Relaxed structures from a DFT study of SiH3SiH2 adsorbed on Co/Si-terminated CoSi(100) precovered with 4.3 PF3 per nm²

They can include metastable forms and reference structures, such as a clean host or a free molecule. Learned potentials proposed many of the starting structures, and made any amorphous part.

A slab (Co48F15H5P5Si50), relaxed in rev-vdW-DF2 with the first 48 atoms held:
123
Lattice="12.4992 0 0 -3.1248 9.3744 0 0 0 25" pbc="T T F"
Co 0 2.219 6
Co 6.25 2.219 6
Co 3.125 5.344 6
Co 9.374 5.344 6
Co 0 8.469 6
Co 6.25 8.469 6
Si 0.983 0 6.055
Si 7.232 0 6.055
Si 4.107 3.125 6.055
Si 10.357 3.125 6.055
Si 0.983 6.25 6.055
Si 7.232 6.25 6.055
Si 4.687 0.58 6.874
Si 10.937 0.58 6.874
Co 2.468 1.562 6.929
Co 8.718 1.562 6.929
Si 1.562 3.704 6.874
Si 7.812 3.704 6.874
Co -0.657 4.687 6.929
Co 5.593 4.687 6.929
Si -1.562 6.829 6.874
Si 4.687 6.829 6.874
Co 2.468 7.812 6.929
Co 8.718 7.812 6.929
Co 4.687 2.468 8.21
Co 10.937 2.468 8.21
Co 1.562 5.593 8.21
Co 7.812 5.593 8.21
Co -1.562 8.718 8.21
Co 4.687 8.718 8.21
Si 0.58 1.562 8.264
Si 6.829 1.562 8.264
Si 3.704 4.687 8.264
Si 9.954 4.687 8.264
Si 0.58 7.812 8.264
Si 6.829 7.812 8.264
Co 5.344 0 9.139
Co 11.594 0 9.139
Si 3.125 0.983 9.084
Si 9.374 0.983 9.084
Co 2.219 3.125 9.139
Co 8.469 3.125 9.139
Si 0 4.107 9.084
Si 6.25 4.107 9.084
Co -0.906 6.25 9.139
Co 5.344 6.25 9.139
Si 3.125 7.232 9.084
Si 9.374 7.232 9.084
Co 0.02 2.214 10.419
Co 6.259 2.224 10.421
Co 3.141 5.34 10.415
Co 9.384 5.35 10.421
Co 0.012 8.487 10.421
Co 6.27 8.468 10.417
Si 0.988 0.012 10.502
Si 7.24 0.005 10.484
Si 4.101 3.114 10.505
Si 10.366 3.126 10.486
Si 0.988 6.263 10.476
Si 7.235 6.256 10.49
Si 4.695 0.564 11.313
Si 10.954 0.553 11.306
Co 8.714 1.566 11.336
Si 1.568 3.691 11.295
Si 7.828 3.695 11.29
Co -0.669 4.7 11.326
Co 5.587 4.679 11.348
Si -1.544 6.825 11.291
Si 4.708 6.804 11.295
Co 2.469 7.82 11.324
Co 2.474 1.541 11.407
Co 8.711 7.808 11.353
Co 4.708 2.421 12.611
Co 10.976 2.431 12.589
Co 1.599 5.614 12.568
Co 7.838 5.566 12.598
Co -1.522 8.682 12.597
Co 4.748 8.677 12.58
Si 6.857 1.509 12.841
Si 3.699 4.617 12.834
Si 9.979 4.629 12.847
Si 0.582 1.488 12.873
Si 6.832 7.714 12.892
Si 0.601 7.783 12.873
Si 9.443 0.896 13.432
Si 0.061 4.039 13.412
Si 6.327 3.974 13.428
Si 3.197 7.133 13.406
Si 9.476 7.112 13.425
Co 8.502 3.021 13.546
Co 2.151 3.103 13.479
Co 2.313 9.247 13.531
Si 3.232 0.854 13.636
Co -0.875 6.141 13.559
Co 5.319 6.071 13.589
Co 8.453 9.199 13.593
H 2.199 3.482 15.019
P 5.886 0.164 15.518
Si 2.247 1.874 15.503
P 8.854 3.425 15.547
P 5.051 5.861 15.635
P -0.464 6.38 15.577
P 8.366 8.93 15.646
H 0.828 1.464 15.734
F 7.408 0.167 15.949
F 8.648 4.914 16.032
F 10.323 3.236 16.101
F 3.692 5.176 16.091
F -0.292 7.852 16.128
F 5.515 1.561 16.174
F 0.886 5.793 16.16
F 7.483 7.722 16.169
F 6.007 4.969 16.526
F 9.639 8.576 16.518
F 10.883 0.652 16.606
F 4.949 7.089 16.616
F 8.094 2.72 16.732
F -1.414 5.859 16.72
F 2.236 8.618 16.686
Si 3.015 2.247 17.701
H 4.217 3.108 17.841
H 3.254 0.911 18.321
H 1.845 2.896 18.369

A slab (Co48F15H5P5Si50), relaxed in rev-vdW-DF2 with the first 48 atoms held:
123
Lattice="12.4992 0 0 -3.1248 9.3744 0 0 0 25" pbc="T T F"
Co 0 2.219 6
Co 6.25 2.219 6
Co 3.125 5.344 6
Co 9.374 5.344 6
Co 0 8.469 6
Co 6.25 8.469 6
Si 0.983 0 6.055
Si 7.232 0 6.055
Si 4.107 3.125 6.055
Si 10.357 3.125 6.055
Si 0.983 6.25 6.055
Si 7.232 6.25 6.055
Si 4.687 0.58 6.874
Si 10.937 0.58 6.874
Co 2.468 1.562 6.929
Co 8.718 1.562 6.929
Si 1.562 3.704 6.874
Si 7.812 3.704 6.874
Co -0.657 4.687 6.929
Co 5.593 4.687 6.929
Si -1.562 6.829 6.874
Si 4.687 6.829 6.874
Co 2.468 7.812 6.929
Co 8.718 7.812 6.929
Co 4.687 2.468 8.21
Co 10.937 2.468 8.21
Co 1.562 5.593 8.21
Co 7.812 5.593 8.21
Co -1.562 8.718 8.21
Co 4.687 8.718 8.21
Si 0.58 1.562 8.264
Si 6.829 1.562 8.264
Si 3.704 4.687 8.264
Si 9.954 4.687 8.264
Si 0.58 7.812 8.264
Si 6.829 7.812 8.264
Co 5.344 0 9.139
Co 11.594 0 9.139
Si 3.125 0.983 9.084
Si 9.374 0.983 9.084
Co 2.219 3.125 9.139
Co 8.469 3.125 9.139
Si 0 4.107 9.084
Si 6.25 4.107 9.084
Co -0.906 6.25 9.139
Co 5.344 6.25 9.139
Si 3.125 7.232 9.084
Si 9.374 7.232 9.084
Co 0.017 2.224 10.424
Co 6.26 2.216 10.418
Co 3.138 5.345 10.414
Co 9.387 5.345 10.418
Co 0.016 8.477 10.416
Co 6.271 8.478 10.419
Si 0.995 0.008 10.503
Si 7.232 0.008 10.48
Si 4.111 3.114 10.496
Si 10.358 3.134 10.485
Si 0.981 6.262 10.48
Si 7.242 6.255 10.49
Si 10.958 0.575 11.291
Co 8.709 1.562 11.342
Si 1.576 3.704 11.282
Si 7.821 3.683 11.301
Co -0.673 4.693 11.339
Co 5.589 4.693 11.334
Si -1.553 6.81 11.306
Si 4.711 6.818 11.284
Co 2.479 7.794 11.327
Co 8.716 7.822 11.341
Si 4.685 0.536 11.352
Co 2.465 1.561 11.388
Co 4.708 2.429 12.6
Co 10.964 2.452 12.587
Co 1.593 5.591 12.573
Co 7.852 5.556 12.6
Co -1.512 8.671 12.602
Co 4.747 8.692 12.57
Si 3.729 4.649 12.83
Si 0.601 1.514 12.862
Si 6.824 1.477 12.859
Si 9.947 4.6 12.885
Si 0.589 7.741 12.882
Si 6.865 7.751 12.86
Si 9.459 0.871 13.418
Si 0.081 4.012 13.406
Si 6.294 4.007 13.428
Si 3.235 7.107 13.425
Si 9.432 7.155 13.434
Co 2.215 3.104 13.522
Co 2.312 9.162 13.514
Si 3.126 0.968 13.627
Co 8.45 2.954 13.572
Co -0.937 6.075 13.602
Co 5.379 6.145 13.553
Co 8.494 9.283 13.56
H 2.635 9.244 15.055
P 2.591 3.471 15.514
Si 0.998 9.317 15.468
P 11.942 0.309 15.568
P 8.226 2.817 15.621
P 5.674 6.53 15.566
H 0.379 7.968 15.623
P -1.125 5.816 15.652
F 11.858 1.821 16.014
F 2.464 4.957 16.041
F 6.91 2.091 16.139
F 4.055 3.2 16.059
F 7.156 6.596 16.1
F 5.181 7.924 16.14
F 0.857 0.004 16.205
F 10.861 4.399 16.151
F 9.229 2.026 16.548
F 8.087 4.107 16.52
F -2.177 6.676 16.468
F 1.818 2.778 16.704
F 5.093 5.629 16.721
F 0.064 5.919 16.689
F 7.934 9.085 16.725
Si 4.459 0.518 17.734
H 5.1 1.821 18.037
H 2.177 8.77 18.249
H 3.107 0.438 18.358

A slab (Co48F15H5P5Si50), relaxed in rev-vdW-DF2 with the first 48 atoms held:
123
Lattice="12.4992 0 0 -3.1248 9.3744 0 0 0 25" pbc="T T F"
Co 0 2.219 6
Co 6.25 2.219 6
Co 3.125 5.344 6
Co 9.374 5.344 6
Co 0 8.469 6
Co 6.25 8.469 6
Si 0.983 0 6.055
Si 7.232 0 6.055
Si 4.107 3.125 6.055
Si 10.357 3.125 6.055
Si 0.983 6.25 6.055
Si 7.232 6.25 6.055
Si 4.687 0.58 6.874
Si 10.937 0.58 6.874
Co 2.468 1.562 6.929
Co 8.718 1.562 6.929
Si 1.562 3.704 6.874
Si 7.812 3.704 6.874
Co -0.657 4.687 6.929
Co 5.593 4.687 6.929
Si -1.562 6.829 6.874
Si 4.687 6.829 6.874
Co 2.468 7.812 6.929
Co 8.718 7.812 6.929
Co 4.687 2.468 8.21
Co 10.937 2.468 8.21
Co 1.562 5.593 8.21
Co 7.812 5.593 8.21
Co -1.562 8.718 8.21
Co 4.687 8.718 8.21
Si 0.58 1.562 8.264
Si 6.829 1.562 8.264
Si 3.704 4.687 8.264
Si 9.954 4.687 8.264
Si 0.58 7.812 8.264
Si 6.829 7.812 8.264
Co 5.344 0 9.139
Co 11.594 0 9.139
Si 3.125 0.983 9.084
Si 9.374 0.983 9.084
Co 2.219 3.125 9.139
Co 8.469 3.125 9.139
Si 0 4.107 9.084
Si 6.25 4.107 9.084
Co -0.906 6.25 9.139
Co 5.344 6.25 9.139
Si 3.125 7.232 9.084
Si 9.374 7.232 9.084
Co 0.014 2.216 10.415
Co 6.261 2.22 10.422
Co 3.137 5.349 10.422
Co 9.387 5.35 10.417
Co 0.014 8.474 10.423
Co 6.266 8.469 10.419
Si 0.985 0.004 10.491
Si 7.238 0 10.491
Si 4.107 3.133 10.491
Si 10.364 3.123 10.484
Si 0.984 6.254 10.499
Si 7.236 6.26 10.494
Si 4.704 0.566 11.296
Si 10.956 0.556 11.3
Co 2.463 1.564 11.342
Co 8.712 1.567 11.335
Si 1.567 3.684 11.31
Si 7.828 3.698 11.286
Co -0.651 4.67 11.32
Co 5.583 4.687 11.342
Si -1.543 6.812 11.301
Si 4.703 6.81 11.303
Co 2.461 7.814 11.354
Co 8.715 7.806 11.361
Co 4.726 2.444 12.595
Co 10.984 2.433 12.589
Co 1.602 5.559 12.605
Co 7.853 5.569 12.593
Co -1.525 8.708 12.59
Co 4.735 8.682 12.599
Si 9.983 4.636 12.838
Si 0.592 1.502 12.888
Si 6.852 1.5 12.852
Si 3.716 4.614 12.891
Si 0.595 7.746 12.907
Si 6.848 7.734 12.898
Si 3.21 0.872 13.428
Si 9.441 0.894 13.418
Si 6.337 3.998 13.415
Si 3.194 7.138 13.442
Co 8.498 3.022 13.536
Si 0.052 4.045 13.469
Co -0.895 6.137 13.497
Si 9.496 7.13 13.47
Co 2.228 2.98 13.565
Co 5.352 6.103 13.573
Co 8.476 9.239 13.564
Co 2.251 9.265 13.565
P 8.863 3.39 15.537
P 11.648 0.045 15.624
P 5.744 0.253 15.577
P 2.35 3.068 15.628
P 5.487 6.169 15.64
Si -0.337 6.721 15.675
H -0.532 8.211 15.827
H 1.146 6.519 15.867
F 8.68 4.876 16.05
F 7.225 0.059 16.096
F 5.527 1.734 16.092
F 10.331 3.173 16.081
F -0.007 1.209 16.275
F 3.47 3.955 16.295
F 6.516 7.157 16.313
F 10.307 0.339 16.41
F 2.622 1.763 16.479
F 1.141 3.633 16.471
F 5.907 4.89 16.468
F 4.226 6.579 16.499
F 9.063 8.254 16.541
F 8.1 2.672 16.709
F 1.897 8.901 16.768
Si -1.145 5.935 17.756
H -0.862 4.496 18.013
H 9.909 6.196 18.002
H -0.344 6.756 18.72

A slab (Co48F15H5P5Si50), relaxed in rev-vdW-DF2 with the first 48 atoms held:
123
Lattice="12.4992 0 0 -3.1248 9.3744 0 0 0 25" pbc="T T F"
Co 0 2.219 6
Co 6.25 2.219 6
Co 3.125 5.344 6
Co 9.374 5.344 6
Co 0 8.469 6
Co 6.25 8.469 6
Si 0.983 0 6.055
Si 7.232 0 6.055
Si 4.107 3.125 6.055
Si 10.357 3.125 6.055
Si 0.983 6.25 6.055
Si 7.232 6.25 6.055
Si 4.687 0.58 6.874
Si 10.937 0.58 6.874
Co 2.468 1.562 6.929
Co 8.718 1.562 6.929
Si 1.562 3.704 6.874
Si 7.812 3.704 6.874
Co -0.657 4.687 6.929
Co 5.593 4.687 6.929
Si -1.562 6.829 6.874
Si 4.687 6.829 6.874
Co 2.468 7.812 6.929
Co 8.718 7.812 6.929
Co 4.687 2.468 8.21
Co 10.937 2.468 8.21
Co 1.562 5.593 8.21
Co 7.812 5.593 8.21
Co -1.562 8.718 8.21
Co 4.687 8.718 8.21
Si 0.58 1.562 8.264
Si 6.829 1.562 8.264
Si 3.704 4.687 8.264
Si 9.954 4.687 8.264
Si 0.58 7.812 8.264
Si 6.829 7.812 8.264
Co 5.344 0 9.139
Co 11.594 0 9.139
Si 3.125 0.983 9.084
Si 9.374 0.983 9.084
Co 2.219 3.125 9.139
Co 8.469 3.125 9.139
Si 0 4.107 9.084
Si 6.25 4.107 9.084
Co -0.906 6.25 9.139
Co 5.344 6.25 9.139
Si 3.125 7.232 9.084
Si 9.374 7.232 9.084
Co 0.013 2.221 10.419
Co 6.259 2.218 10.415
Co 3.138 5.352 10.417
Co 9.398 5.352 10.416
Co 0.018 8.473 10.423
Co 6.258 8.469 10.418
Si 0.985 0.01 10.486
Si 4.105 3.135 10.483
Si 10.366 3.128 10.49
Si 0.995 6.257 10.508
Si 7.233 6.258 10.476
Si 4.108 9.364 10.499
Si 4.701 0.576 11.285
Si 10.946 0.56 11.3
Co 2.449 1.572 11.34
Co 8.712 1.567 11.337
Si 1.575 3.689 11.308
Si 7.834 3.689 11.283
Co -0.656 4.695 11.339
Co 5.602 4.667 11.322
Si -1.539 6.823 11.289
Si 4.683 6.788 11.347
Co 8.712 7.813 11.336
Co 2.463 7.808 11.396
Co 10.974 2.427 12.602
Co 4.714 2.463 12.581
Co 1.616 5.548 12.615
Co 7.876 5.566 12.559
Co -1.531 8.698 12.589
Co 4.706 8.681 12.602
Si 6.848 1.516 12.841
Si 6.831 7.741 12.846
Si 0.576 1.477 12.892
Si 3.72 4.617 12.897
Si 9.985 4.617 12.859
Si 0.6 7.754 12.881
Si 3.199 0.885 13.4
Si 9.418 0.881 13.433
Si 0.058 4.023 13.426
Si 6.355 3.988 13.418
Si 9.459 7.119 13.406
Co 5.458 6.056 13.482
Co 2.206 9.343 13.528
Co 2.182 2.956 13.619
Co 8.494 3.015 13.554
Co -0.893 6.142 13.553
Si 3.137 7.205 13.642
Co 8.454 9.205 13.571
H 5.848 6.2 14.996
P 5.653 0.315 15.533
Si 4.227 6.226 15.469
P 8.731 3.402 15.575
P -0.663 6.444 15.584
P 8.306 9.023 15.623
P 1.915 2.659 15.663
H 3.744 4.841 15.696
F 7.142 0.179 16.059
F 5.364 1.761 16.115
F 0.411 2.466 16.143
F 8.27 4.822 16.103
F -0.505 7.934 16.071
F 10.19 3.405 16.175
F 7.676 7.683 16.197
F 2.502 1.344 16.332
F 0.589 5.842 16.342
F 10.52 0.641 16.457
F -1.765 6.027 16.632
F -2.935 9.052 16.571
F 8.049 2.558 16.716
F 1.858 8.871 16.702
F 2.322 3.633 16.839
Si 4.73 6.967 17.655
H 5.475 8.245 17.77
H 5.55 5.844 18.206
H 3.437 7.044 18.393

A slab (Co48F15H5P5Si50), relaxed in rev-vdW-DF2 with the first 48 atoms held:
123
Lattice="12.4992 0 0 -3.1248 9.3744 0 0 0 25" pbc="T T F"
Co 0 2.219 6
Co 6.25 2.219 6
Co 3.125 5.344 6
Co 9.374 5.344 6
Co 0 8.469 6
Co 6.25 8.469 6
Si 0.983 0 6.055
Si 7.232 0 6.055
Si 4.107 3.125 6.055
Si 10.357 3.125 6.055
Si 0.983 6.25 6.055
Si 7.232 6.25 6.055
Si 4.687 0.58 6.874
Si 10.937 0.58 6.874
Co 2.468 1.562 6.929
Co 8.718 1.562 6.929
Si 1.562 3.704 6.874
Si 7.812 3.704 6.874
Co -0.657 4.687 6.929
Co 5.593 4.687 6.929
Si -1.562 6.829 6.874
Si 4.687 6.829 6.874
Co 2.468 7.812 6.929
Co 8.718 7.812 6.929
Co 4.687 2.468 8.21
Co 10.937 2.468 8.21
Co 1.562 5.593 8.21
Co 7.812 5.593 8.21
Co -1.562 8.718 8.21
Co 4.687 8.718 8.21
Si 0.58 1.562 8.264
Si 6.829 1.562 8.264
Si 3.704 4.687 8.264
Si 9.954 4.687 8.264
Si 0.58 7.812 8.264
Si 6.829 7.812 8.264
Co 5.344 0 9.139
Co 11.594 0 9.139
Si 3.125 0.983 9.084
Si 9.374 0.983 9.084
Co 2.219 3.125 9.139
Co 8.469 3.125 9.139
Si 0 4.107 9.084
Si 6.25 4.107 9.084
Co -0.906 6.25 9.139
Co 5.344 6.25 9.139
Si 3.125 7.232 9.084
Si 9.374 7.232 9.084
Co 0.01 2.225 10.417
Co 6.266 2.203 10.423
Co 9.398 5.341 10.419
Co 3.138 5.356 10.419
Co 0.018 8.471 10.426
Si 0.991 0.014 10.478
Si 4.113 3.131 10.473
Si 10.362 3.133 10.488
Si 7.239 6.246 10.483
Si 0.989 6.277 10.489
Co 6.232 8.46 10.457
Si 4.099 9.352 10.534
Si 4.686 0.584 11.297
Si 10.946 0.57 11.285
Co 2.447 1.594 11.322
Si 1.572 3.715 11.282
Si 7.846 3.664 11.287
Co -0.659 4.701 11.345
Co 5.609 4.661 11.304
Si -1.548 6.819 11.293
Si 4.691 6.815 11.313
Co 8.721 7.822 11.322
Co 8.702 1.522 11.381
Co 2.471 7.839 11.376
Co 10.97 2.439 12.588
Co 4.722 2.471 12.581
Co 7.884 5.538 12.58
Co 1.572 5.589 12.599
Co -1.542 8.706 12.586
Si 3.713 4.677 12.819
Si 6.926 7.704 12.85
Si 0.596 1.524 12.86
Si 6.834 1.485 12.892
Si 9.977 4.599 12.891
Si 0.54 7.785 12.885
Co 4.702 8.578 12.853
Si 3.131 0.958 13.405
Si 0.062 4.012 13.425
Si 6.357 3.964 13.396
Co 5.477 6.039 13.435
Si 9.438 7.136 13.413
Si 9.468 0.863 13.457
Si 2.946 7.162 13.538
Co 8.497 9.267 13.544
Co 8.487 2.961 13.565
Co 2.221 3.075 13.553
Co -0.923 6.119 13.575
Co 2.115 9.358 13.575
H 5.341 5.75 14.937
Si 4.894 7.506 14.933
H 3.27 6.978 15.142
P 11.925 0.176 15.555
P 5.148 0.29 15.621
P 8.568 3.087 15.618
P 2.533 3.489 15.557
P -0.86 6.212 15.64
F 2.261 4.967 16.073
F 5.924 1.522 16.243
F 11.613 1.591 16.19
F 3.993 3.39 16.163
F -2.254 9.373 16.166
F 3.745 0.594 16.3
F 9.796 3.793 16.315
F 0.062 7.291 16.34
F 7.439 3.865 16.417
F 10.312 6.536 16.447
F 8.595 1.777 16.515
F -0.393 4.985 16.521
F 8.021 8.685 16.634
F 1.769 2.736 16.711
F 2.497 8.612 16.721
Si 5.231 7.512 17.288
H 6.507 6.772 17.479
H 4.095 6.703 17.809
H 5.267 8.872 17.882

A slab (Co48F15P5Si48), relaxed in rev-vdW-DF2 with the first 48 atoms held:
116
Lattice="12.4992 0 0 -3.1248 9.3744 0 0 0 25" pbc="T T F"
Co 0 2.219 6
Co 6.25 2.219 6
Co 3.125 5.344 6
Co 9.374 5.344 6
Co 0 8.469 6
Co 6.25 8.469 6
Si 0.983 0 6.055
Si 7.232 0 6.055
Si 4.107 3.125 6.055
Si 10.357 3.125 6.055
Si 0.983 6.25 6.055
Si 7.232 6.25 6.055
Si 4.687 0.58 6.874
Si 10.937 0.58 6.874
Co 2.468 1.562 6.929
Co 8.718 1.562 6.929
Si 1.562 3.704 6.874
Si 7.812 3.704 6.874
Co -0.657 4.687 6.929
Co 5.593 4.687 6.929
Si -1.562 6.829 6.874
Si 4.687 6.829 6.874
Co 2.468 7.812 6.929
Co 8.718 7.812 6.929
Co 4.687 2.468 8.21
Co 10.937 2.468 8.21
Co 1.562 5.593 8.21
Co 7.812 5.593 8.21
Co -1.562 8.718 8.21
Co 4.687 8.718 8.21
Si 0.58 1.562 8.264
Si 6.829 1.562 8.264
Si 3.704 4.687 8.264
Si 9.954 4.687 8.264
Si 0.58 7.812 8.264
Si 6.829 7.812 8.264
Co 5.344 0 9.139
Co 11.594 0 9.139
Si 3.125 0.983 9.084
Si 9.374 0.983 9.084
Co 2.219 3.125 9.139
Co 8.469 3.125 9.139
Si 0 4.107 9.084
Si 6.25 4.107 9.084
Co -0.906 6.25 9.139
Co 5.344 6.25 9.139
Si 3.125 7.232 9.084
Si 9.374 7.232 9.084
Co 0.013 2.222 10.421
Co 6.266 2.208 10.413
Co 9.384 5.349 10.426
Co 3.141 5.352 10.426
Co 0.015 8.471 10.419
Co 6.261 8.471 10.425
Si 0.989 0.005 10.492
Si 7.234 0.001 10.502
Si 4.113 3.122 10.48
Si 10.358 3.133 10.49
Si 0.986 6.264 10.489
Si 7.236 6.251 10.5
Si 4.702 0.564 11.299
Si 10.955 0.569 11.294
Co 2.462 1.572 11.338
Co 8.714 1.563 11.343
Si 1.579 3.699 11.288
Si 7.824 3.689 11.306
Co -0.669 4.687 11.34
Co 5.61 4.654 11.289
Si -1.544 6.813 11.303
Si 4.703 6.815 11.299
Co 2.466 7.815 11.356
Co 8.713 7.816 11.353
Co 4.734 2.448 12.587
Co 10.982 2.448 12.596
Co 1.59 5.576 12.585
Co 7.854 5.571 12.627
Co -1.514 8.69 12.6
Co 4.737 8.713 12.623
Si 3.724 4.647 12.833
Si 0.609 1.505 12.872
Si 6.84 1.504 12.889
Si 9.968 4.61 12.892
Si 0.594 7.739 12.892
Si 6.861 7.755 12.904
Si 3.187 0.907 13.424
Si 9.466 0.887 13.425
Si 0.091 3.999 13.411
Si 6.304 4.04 13.414
Co 5.324 6.167 13.407
Si 9.453 7.14 13.438
Co 2.25 3.034 13.547
Si 3.22 7.139 13.456
Co 8.477 2.979 13.563
Co -0.896 6.1 13.57
Co 2.205 9.259 13.557
Co 8.504 9.267 13.551
P 5.374 0.011 15.624
P 11.844 0.119 15.59
P 8.505 3.098 15.628
P 2.6 3.374 15.559
P -0.74 6.095 15.634
F 4.048 3.122 16.141
F 2.435 4.846 16.116
F 11.544 1.534 16.228
F -2.36 9.282 16.246
F 6.139 1.216 16.295
F 9.602 3.987 16.333
F 0.356 6.992 16.328
F 4.018 0.2 16.419
F 7.263 3.702 16.4
F -0.386 4.76 16.41
F 8.715 1.808 16.516
F -1.963 6.538 16.53
F 2.875 8.242 16.515
F 7.874 8.619 16.596
F 1.784 2.626 16.678
